When the reaction Ru(acac)3* + H* → Ru(acac)2* + Hacac* on Ru(0001) precovered with 7.5 H per nm² (1.59 nm² cell, Hacac: acetylacetone (enol), acac: acetylacetonate) is calculated with harmonic transition-state theory on rev-vdW-DF2 (remark: this method missed its lab check on clean surfaces' barriers; the barrier may be too low, as DFT didn't follow the whole path; DFT didn't follow the whole path; may be too fast, as any rise to the separated fragments isn't counted), the log10 of the forward rate constant in s⁻¹ (200 °C, per site at unit coverages) is 0.4, the log10 of the forward rate constant in s⁻¹ (300 °C, per site at unit coverages) is 2.6 and the log10 of the forward rate constant in s⁻¹ (400 °C, per site at unit coverages) is 4.2.
When the reaction COH* → OH* + C* on Mo(321) is calculated with harmonic transition-state theory on rev-vdW-DF2 (remark: this method missed its lab check on barriers), the log10 of the forward rate constant in s⁻¹ (200 °C) is 10.2, the log10 of the forward rate constant in s⁻¹ (300 °C) is 10.7, the log10 of the forward rate constant in s⁻¹ (400 °C) is 11.1 and the log10 of the backward rate constant in s⁻¹ (300 °C, per site at unit coverages) is -5.1.